[r2SCAN] O_i in a-InGaZnO4, at a site where it rests at charge 0 as a peroxide ion, with O bonded to Ga at 1.99 Å, Zn at 2.06 Å, In at 2.30 Å, and O bonded to Zn at 1.99 Å, Zn at 2.20 Å (remark: a learned potential made the glass; not checked against measurements, and a related check on crystals missed; a single hole may be bound too weakly; one site in one model): transition level below conduction band (-1/-2) = 0.88 eV, transition level above valence band (-1/-2) = 0.38 eV
[HISS] fluorine incorporated in place of oxygen in an amorphous oxide of In, Ga and Zn in the atomic ratio 4:1:1, avg. over sites (remark: a learned potential made the glass; not checked against measurements; some sites trap no further electrons; some of its traps are shallow in r2SCAN, and may ionise in a larger cell): transition level below conduction band (+1/-1) = -0.96 eV